Computed values

polar orthorhombic (Pca21) HfO2 with Sc on 6.25% of the cation sites and H on 3.12% of the anion sites, stress-free, one quasi-random Hf30Sc2O62H2 cell, single domain, axis 1 the long one and 3 along the polarization as counted from fluorite; DFT-HSE06 (remark: not checked against measurements); second-order elastic constant C44 94 GPa; second-order elastic constant C55 89 GPa; second-order elastic constant C66 128 GPa
polar orthorhombic (Pca21) HfO2 with Nd on 6.25% of the cation sites and compensating vacancies on 1.56% of the O sites, (001) film at 0% biaxial strain, one quasi-random Hf30Nd2O63 cell, single domain, axis 1 the long one and 3 along the polarization as counted from fluorite; DFT (LDA) (remark: not checked against measurements); second-order elastic constant C44 90 GPa; second-order elastic constant C55 88 GPa; second-order elastic constant C66 124 GPa